Formula  Case  Functional  Remark  Result
hydroxylated monoclinic HfO2(-111), with 2.3 terminal OH and 2.3 bridging OH per nm²  surface Hf atom (bonded to 6 O, and to F of the adsorbate; 1.5 Å below the adsorbate-free surface's top heavy atom) beside reacted SF4 (split into F3S (on O) and F (on Hf)), coverage 0.76 per nm²  PBEsol ΔSCF on r²SCAN+rVV10 geometries  its lab check passed, but had no case like this; its calibration, in a metal, may not carry over; other products may be lower; less sure for a transition metal in a compound  E$_{B}$(Hf 4f7/2) (adsorbate-free surface E$_{vac}$ = 0, calibrated to one experimental line) 21.02 eV
hydroxyl-covered β-Ga$_{2}$O$_{3}$(010) slab with 5.8 terminal and 5.8 bridging OH per nm² of surface  Hf atom (in C8H26HfN4; bonded to 4 N, and to 2 O of the surface) of reacted Hf(NMe2)4 (turned into C8H26HfN4 (with H2 from the slab, on O)), coverage 0.73 × 10¹⁴ cm⁻²  r²SCAN ΔSCF on r²SCAN+rVV10 geometries  its lab check passed, but had no case like this; its calibration, in a metal, may not carry over; other products may be lower; less sure for a transition metal in a compound  E$_{B}$(Hf 4f7/2) (adsorbate-free surface E$_{vac}$ = 0, calibrated to one experimental line) 21.45 eV
1 ML H(fcc)/Ru(0001)  Hf atom (in a molecule with no bond to the surface; bonded to 3 N and 5 C) of intact adsorbed HfCp(NMe2)3, coverage 0.99 × 10¹⁴ cm⁻²  RPBE ΔSCF on r²SCAN+rVV10 geometries  its lab check passed, but had no case like this; its calibration, in a metal, may not carry over; at best metastable, as a reacted form is lower; a charge-transfer final state, so the main line may lie higher; less sure for a transition metal in a compound  Hf 4f7/2 BE (vs. E$_{F}$, one-point calibration to experiment) 15.07 eV
fluorinated ZnO(10$\bar{1}$0) (wurtzite) with F at 11.9 per nm²  Hf atom (bonded to 4 Cl, and to O and F of the surface) of intact adsorbed HfCl4, coverage 0.75 × 10¹⁴ cm⁻²  r²SCAN ΔSCF on r²SCAN+rVV10 geometries  its lab check passed, but had no case like this; the surface is metastable, as it has a lower form; its calibration, in a metal, may not carry over; at best metastable, as a reacted form is lower; a bond of the surface opens; less sure for a transition metal in a compound  E$_{B}$(Hf 4f7/2) (adsorbate-free surface E$_{vac}$ = 0, calibrated to one experimental line) 24.06 eV